{"formula": "am-InGaZnO4", "case": "O atom (bonded to 2 In, 1 Ga and 1 Zn; 2.68 Å from the defect) at interstitial H (charge -1; as H on metal; nearest metals Zn at 1.6 Å, Ga at 1.8 Å, Ga at 2.7 Å, In at 3.1 Å and Ga at 3.3 Å)", "xc": "DFT-r2SCAN", "remark": "not checked against measurements; a learned potential made the glass; usually not the lowest form at this charge; without the cell's charged background, about 0.2 eV higher per unit of positive charge; with the core hole its sign may differ", "initial-state O 1s binding-energy shift (relative to its element's mean in the defect-free film) [eV]": 0.08, "initial-state O 1s binding-energy shift (relative to the same atom without the defect) [eV]": -0.30}